First-principles data

| Compound | Case | Functional | Remark | Result |
|---|---|---|---|---|
| PF3(ads) on Rh(100) | surface cell area 1.16 nm² | RPBE//rev-vdW-DF2 | - | integral adsorption energy per adsorbate at 6.0 nm⁻² (negative if bound) -0.48 eV; integral adsorption energy per adsorbate at 6.9 nm⁻² (negative if bound) -0.04 eV |
| adlayer of iPr-dad on Al-terminated NiAl(100) | 1.49 nm² cell, iPr-dad: 1,4-diisopropyl-1,4-diazabutadiene | RPBE//rev-vdW-DF2 | not checked against measurements | integral adsorption energy per adsorbate at 0.7 nm⁻² (negative if bound) -2.08 eV; integral adsorption energy per adsorbate at 1.3 nm⁻² (negative if bound) -1.93 eV; integral adsorption energy per adsorbate at 2.0 nm⁻² (negative if bound) -1.16 eV |
| adlayer of vtms on Al/Cu-terminated η2-CuAl(001) (axes b < c < a) | 1.48 nm² cell, vtms: vinyltrimethylsilane, SiC5H12 | RPBE//rev-vdW-DF2 | not checked against measurements; a forced packing, past saturation | integral adsorption energy per adsorbate at 4.1 nm⁻² (negative if bound) 1.83 eV |